DFT results

Compound; Symmetry; Case; lab value; Method; Result
Th6Cd23; Fm-3m; -; -; r²SCAN; total magnetic moment per atom 0.1 Bohr magnetons per atom
2H-TaS2; P63/mmc; -; density = 6.93 g/cm³ (2s, x-ray); rev-vdW-DF2; "mass density 6.94 g/cm^3; ΔE vs. competing phases 6 meV atom⁻¹; DOS at EF 0.83 per eV per atom"
BaMg4Si2; Cmmm; -; -; r²SCAN; formation energy from the elements -0.3 eV/atom
ScNiSn; Pnma, #62; (2 0 1)-oriented surface, NSP calculation; -; r²SCAN; surface formation energy 1.4 J/m2